Calculated properties

When CsRbCaCl4 [I4mm] (+1.2% biaxial strain in the (001) plane) is calculated with r2SCANh+SOC, the calculated band gap is 6.30 eV. When AsB₄Sb₃ [R3m, no. 160] is calculated with HSE06, the calculated band gap is 1.22 eV. We ran r2SCAN on Sc2HfRu3Si3 [Amm2] and found that its calculated band gap is 0.00 eV. We ran HSE06 on InPd₃ [Pm3̄m, no. 221] and found that its calculated band gap is 0.00 eV.